First-principles data

the third transition state in the aqueous cleavage of the Si-N bond of Si(CH3)2(NH2)-NHSiH3 (a cluster model of SiCN) by HF with H3PO4 (3 further explicit waters, etchant at 1 mol/L, its parts already together, associative path; at this point: Si-N breaks) was studied in ωB97M-V/SMD//B3LYP-D4 (remark: the vibrations don't confirm a saddle), where its Si-N Wiberg bond order (bond to the leaving group) equals 0.14, its intrinsic atomic orbital charge on the central Si equals 1.71 e and its intrinsic atomic orbital charge on the leaving N equals -1.00 e.
Within ωB97M-V/SMD//B3LYP-D4, the third intermediate in the aqueous cleavage of the Si-N bond of Si(NH2)3-NH2 (a cluster model of silicon nitride) by HF2⁻ with NH4⁺ (3 further explicit waters, etchant at 1 mol/L, its parts already together, associative path; at this point: adduct) is found to have a Si-N Wiberg bond order (bond to the leaving group) of 0.44, an intrinsic atomic orbital charge on the central Si of 1.79 e, an intrinsic atomic orbital charge on the leaving N of -0.79 e and a Si-F Wiberg bond order (new bond) of 0.49.
the intermediate in the aqueous cleavage of the Si-N bond of SiH(OH)2-NHSiH3 (a cluster model of silicon nitride) by OH⁻ with N(CH3)4⁺ (3 further explicit waters, etchant at 1 mol/L, its parts already together, associative path; at this point: adduct) was studied in ωB97M-V/SMD//B3LYP-D4, where its Si-N Wiberg bond order (bond to the leaving group) equals 0.73, its intrinsic atomic orbital charge on the central Si equals 1.57 e and its intrinsic atomic orbital charge on the leaving N equals -1.18 e.
the third intermediate in the aqueous cleavage of the Si-N bond of Si(NH2)F2-NHSiH3 (a cluster model of silicon nitride) by HF2⁻ with NH4⁺ (3 further explicit waters, etchant at 1 mol/L, its parts already together, associative path; at this point: adduct) was studied in ωB97M-V/SMD//B3LYP-D4, where its Si-N Wiberg bond order (bond to the leaving group) equals 0.66, its intrinsic atomic orbital charge on the central Si equals 1.90 e, its intrinsic atomic orbital charge on the leaving N equals -1.21 e and its Si-O Wiberg bond order (new bond) equals 0.45.
the fourth intermediate in the aqueous cleavage of the Si-N bond of Si(NH2)2(OH)-NHSiH3 (a cluster model of silicon nitride) by H3PO4 (4 further explicit waters, etchant at 1 mol/L, associative path; at this point: adduct) was studied in ωB97M-V/SMD//B3LYP-D4, where its Si-N Wiberg bond order (bond to the leaving group) equals 0.62, its intrinsic atomic orbital charge on the central Si equals 1.75 e and its intrinsic atomic orbital charge on the leaving N equals -1.16 e.
the third intermediate in the aqueous cleavage of the Si-N bond of SiF3-N(SiH3)2 (a cluster model of silicon nitride) by water (6 further explicit waters, in pure water, associative path; at this point: adduct) was studied in ωB97M-V/SMD//B3LYP-D4, where its Si-N Wiberg bond order (bond to the leaving group) equals 0.43, its intrinsic atomic orbital charge on the central Si equals 1.99 e, its intrinsic atomic orbital charge on the leaving N equals -1.11 e and its Si-O Wiberg bond order (new bond) equals 0.77.
Within ωB97M-V/SMD//B3LYP-D4, transition state 1 of the Si(NH2)2F-NHSiH3 + OH⁻ reaction in water (Si-N cleavage, silicon nitride cluster model) (6 further explicit waters, etchant at 1 mol/L, associative path; at this point: Si-O forms and H transfer) is found to have a Si-N Wiberg bond order (bond to the leaving group) of 0.76, an intrinsic atomic orbital charge on the central Si of 1.84 e, an intrinsic atomic orbital charge on the leaving N of -1.20 e and a Si-O Wiberg bond order (forming bond) of 0.11.
the second intermediate in the aqueous cleavage of the Si-N bond of Si(OSiH3)(NH2)2-NHSiH3 (a cluster model of silicon oxynitride) by HF with HCl (3 further explicit waters, etchant at 1 mol/L, its parts already together, associative path; at this point: adduct) was studied in ωB97M-V/SMD//B3LYP-D4, where its Si-N Wiberg bond order (bond to the leaving group) equals 0.67, its intrinsic atomic orbital charge on the central Si equals 1.79 e, its intrinsic atomic orbital charge on the leaving N equals -1.20 e and its Si-F Wiberg bond order (new bond) equals 0.50.
Within ωB97M-V/SMD//B3LYP-D4, the second reaction intermediate for cleavage of the Si–N bond in SiF3-NHSiH3 (silicon nitride cluster model) by HF2⁻ in aqueous solution (6 further explicit waters, etchant at 1 mol/L, associative path; at this point: adduct) is found to have a Si-N Wiberg bond order (bond to the leaving group) of 0.72, an intrinsic atomic orbital charge on the central Si of 1.95 e, an intrinsic atomic orbital charge on the leaving N of -1.19 e and a Si-O Wiberg bond order (new bond) of 0.70.
Within ωB97M-V/SMD//B3LYP-D4, the third intermediate in the aqueous cleavage of the Si-N bond of Si(NH2)3-NH2 (a cluster model of silicon nitride) by acid hydrolysis with H3O⁺ (6 further explicit waters, etchant at 1 mol/L, associative path; at this point: adduct) is found to have a Si-N Wiberg bond order (bond to the leaving group) of 0.46, an intrinsic atomic orbital charge on the central Si of 1.74 e, an intrinsic atomic orbital charge on the leaving N of -0.77 e and a Si-O Wiberg bond order (new bond) of 0.72.
the third intermediate in the aqueous cleavage of the Si-N bond of Si(NHSiH3)(NH2)2-NHSiH3 (a cluster model of silicon nitride) by OH⁻ with N(CH3)4⁺ (3 further explicit waters, etchant at 1 mol/L, its parts already together, associative path; at this point: adduct) was studied in ωB97M-V/SMD//B3LYP-D4, where its Si-N Wiberg bond order (bond to the leaving group) equals 0.31, its intrinsic atomic orbital charge on the central Si equals 1.71 e, its intrinsic atomic orbital charge on the leaving N equals -0.96 e and its Si-O Wiberg bond order (new bond) equals 0.60.
the first intermediate in the aqueous hydrolysis of the Si-N bond of SiF3-NHSiF3 (a cluster model of silicon nitride) (3 further explicit waters, in pure water, associative path; at this point: adduct) was studied in ωB97M-V/SMD//B3LYP-D4, where its Si-N Wiberg bond order (bond to the leaving group) equals 0.71, its intrinsic atomic orbital charge on the central Si equals 2.01 e, its intrinsic atomic orbital charge on the leaving N equals -1.23 e and its Si-O Wiberg bond order (new bond) equals 0.57.